| compound | symmetry | method | remark | result |
|---|---|---|---|---|
| Ca<sub>4</sub>Pd<sub>2</sub>PtAg | R-3m, no. 166 | r2SCAN | - | Fermi-level DOS including spin-orbit effects 0.23 per eV per atom |
| Ca2MgAl | Fm-3m | r2SCAN | - | reflectance at 450 nm 66 %; reflectance at 550 nm 63 %; reflectance at 633 nm 55 %; reflectance at 650 nm 55 % |
| La<sub>3</sub>ZnSi | P-1, no. 2 | r2SCAN | - | heat of formation -0.42 eV atom⁻¹ |
| CsBiCr2O8 | P-3 | r2SCAN | - | Bader partial charge averaged over Cs sites 0.92 e; Bader partial charge averaged over Bi sites 2.18 e; Bader partial charge averaged over Cr sites 2.19 e; Bader partial charge averaged over O sites -0.94 e |
| SrCoB | P4/nmm | r²SCAN+rVV10 | - | absorption cross section per unit volume of a small sphere in water from 400 to 700 nm 26 μm²/μm³; absorption cross section per unit volume of a small sphere in water from 700 to 1350 nm 12 μm²/μm³ |
| Co2HfGa | P4/mmm | r2SCAN | - | calculated E<sub>g</sub> (with SOC) 0.00 eV |
| C<sub>14</sub>H<sub>8</sub>Cl<sub>4</sub>N<sub>2</sub>OS | P-1, no. 2 | r²SCAN+rVV10 | - | Bader partial charge averaged over C sites 0.23 e; Bader partial charge averaged over H sites 0.19 e; Bader partial charge averaged over O sites -1.19 e; Bader partial charge averaged over N sites -1.32 e; Bader partial charge averaged over S sites 0.02 e; Bader partial charge averaged over Cl sites -0.23 e |
| (NH4)2SrFe(CN)6 | #14 | HSE06 | - | calculated bandgap 5.91 eV |
| Nb<sub>4</sub>Ni<sub>5</sub>Sn<sub>5</sub> | I-4, no. 82 | r2SCAN | - | Nb 4d electron count per atom (filled states) 4.3; Nb 4d-band center vs. VBM (occupied states) -2.08 eV; Ni 3d electron count per atom (filled states) 8.8; Ni 3d-band center vs. VBM (occupied states) -2.19 eV; Sn 5s electron count per atom (filled states) 1.4; Sn 5s-band center vs. VBM (occupied states) -7.51 eV |
| Ti<sub>5</sub>Nb<sub>2</sub>Mo<sub>5</sub> | C2/m, no. 12 | r2SCAN | - | (ρλ)_max (worst transport axis) 17.3 ×10⁻¹⁶ Ω m² |
| Ag<sub>3</sub>RuO<sub>3</sub>F<sub>3</sub> | R3, no. 146 | r2SCAN | - | net magnetization 0.17 T; spin polarization at E<sub>F</sub> 100 % |
| La<sub>2</sub>PtAu | Amm2, no. 38 | r2SCAN | - | ε″ (interband, 0.5 eV) 56; ε″ (interband, 0.75 eV) 29; ε″ (interband, 1 eV) 21; ε″ (interband, 1.25 eV) 17; ε″ (interband, 1.5 eV) 16; ε″ (interband, 2 eV) 10 |
| Na<sub>3</sub>Cr<sub>2</sub>H<sub>9</sub> | P-3m1, no. 164 | r²SCAN shifted to the HSE06 gap | - | n(0) 1.81; electronic contribution to the dielectric constant 3.29; refractive index at a wavelength of 589 nm 1.86; long-wavelength birefringence 0.022; birefringence at 589 nm 0.026; Abbe no. 25 |
| CsMn<sub>2</sub>SbCl<sub>8</sub> | R32, no. 155 | r²SCAN+U+rVV10 shifted to the HSE06 gap | - | direct-transition absorption onset at α = 1 × 10⁴ cm⁻¹ 3.83 eV; calculated blueshift of the absorption onset from the bandgap 0.10 eV; direct-transition absorption onset at α = 10 × 10⁴ cm⁻¹ 3.83 eV; 589 nm absorption coefficient due to k-conserving transitions 0.00 per μm; η<sub>max</sub> of an ideal 0.5 μm thick solar cell (direct transitions only) 0.2 % |
| AgAuO<sub>2</sub> | Pmna, no. 53 | r2SCAN | - | shortest Au–O bond length 2.01 Å; shortest Ag–O bond length 2.33 Å |
| Rh5Zn2GeB2 | P4/mbm | r2SCAN | - | mean imaginary dielectric constant ε₂ due to interband transitions at wavelengths of 800 to 2500 nm 33 |
| NiIn<sub>2</sub>Te<sub>4</sub> | P1, no. 1 | r²SCAN+rVV10 | - | Fermi-level DOS including spin-orbit effects 0.04 per eV per atom |
| Nd<sub>2</sub>InGe<sub>2</sub> | P4/mbm, no. 127 | r2SCAN | metallic, and in good metals electrons carry most of the heat | bulk-to-shear modulus ratio 1.79; longitudinal acoustic velocity 4.01 km/s; sound velocity v<sub>T</sub> (shear mode) 2.27 km/s; average sound velocity 2.52 km/s; Debye temperature θ<sub>D</sub> 257 K; lower limit of lattice thermal conductivity 0.56 W/(m K) |
| Ag<sub>5</sub>Sn | C2, no. 5 | r2SCAN | - | elastic constant C<sub>11</sub> 115 GPa; elastic constant C<sub>12</sub> 93.3 GPa; elastic constant C<sub>13</sub> 69.9 GPa; elastic constant C<sub>22</sub> 117 GPa; elastic constant C<sub>23</sub> 69.8 GPa; elastic constant C<sub>33</sub> 146 GPa |
| Ni<sub>5</sub>Ge | Cmmm, no. 65 | r2SCAN | - | elastic shear modulus 88.5 GPa; modulus of elasticity in tension 233 GPa; negative ratio of transverse to axial strain 0.32; D<sub>calc</sub> 9.31 g/cc; bulk modulus B 210 GPa; A^U 0.77 |
| LuNiAl<sub>4</sub> | Cmcm, no. 63 | r2SCAN | - | heat of formation -0.55 eV atom⁻¹ |
| Sr2CaAu | Pnma | r2SCAN | - | DOS at the Fermi level 0.84 per eV per atom |
| Bi<sub>3</sub>O<sub>5</sub> | P-1, no. 2 | r2SCAN | - | Bi 6s electron count per atom (filled states) 1.6; Bi 6s-band center vs. VBM (occupied states) -8.74 eV; Bi 6p electron count per atom (filled states) 1.3; Bi 6p-band center vs. VBM (occupied states) -4.01 eV; O 2p electron count per atom (filled states) 5.0; O 2p-band center vs. VBM (occupied states) -2.80 eV |
| LaY<sub>2</sub>Mg<sub>9</sub> | R-3m, no. 166 | r2SCAN | - | elastic constant C<sub>11</sub> 73.8 GPa; elastic constant C<sub>12</sub> 26.7 GPa; elastic constant C<sub>13</sub> 24.0 GPa; elastic constant C<sub>33</sub> 81.7 GPa; elastic constant C<sub>44</sub> 27.2 GPa; elastic constant C<sub>14</sub> 2.9 GPa |
| La<sub>3</sub>Ru<sub>2</sub>Ga<sub>7</sub> | Cmmm, no. 65 | r2SCAN | - | Ga 4s electron count per atom (filled states) 1.1; occupied Ga 4s band center relative to the Fermi level -6.52 eV; Ga 4p electron count per atom (filled states) 1.8; occupied Ga 4p band center relative to the Fermi level -2.75 eV |
| K3Ba2US6 | C2/m | r²SCAN+rVV10 | - | bulk modulus 33 GPa |
| Hf3MoZn2 | Cmmm | r2SCAN | - | (ρλ)_max (worst transport axis) 25.4 ×10⁻¹⁶ Ω m² |
| Mg<sub>6</sub>CoMnO<sub>8</sub> | P4/mmm, no. 123 | r²SCAN+U shifted to the HSE06 gap | - | RI at 589 nm (polarization ⊥ c) 1.82; c-axis refractive index at 589 nm 1.84 |
| TmCu2Ge2 | I4/mmm | r2SCAN | - | ε″ (interband, 0.5 eV) 20; ε″ (interband, 0.75 eV) 30; ε″ (interband, 1 eV) 31; ε″ (interband, 1.25 eV) 27; ε″ (interband, 1.5 eV) 27; ε″ (interband, 2 eV) 15 |
| Li<sub>3</sub>CeBr<sub>6</sub> | C2, no. 5 | r²SCAN+U shifted to the HSE06 gap | - | n(0) 1.71; electronic contribution to the dielectric constant 2.92; refractive index at a wavelength of 589 nm 1.73; long-wavelength birefringence 0.024; birefringence at 589 nm 0.025; Abbe no. 50 |
| Rb<sub>3</sub>AlSb<sub>2</sub> | Ibam, no. 72 | r²SCAN+rVV10 | - | distance to the convex hull 3 meV per atom; atomisation energy per atom 2.52 eV atom⁻¹; D<sub>calc</sub> 3.62 g/cc; formation enthalpy with spin-orbit coupling -0.551 eV atom⁻¹ |
| ScMg<sub>5</sub>Ag<sub>6</sub> | Immm, no. 71 | r2SCAN | - | cell volume per atom 18.4 Å^3/atom |